{"formula": "MoFe5", "sg": "C2/m", "case": "on the lattice of MoCr5", "xc": "DFT (PBEsol)", "net spin moment [μB per atom]": 1.71}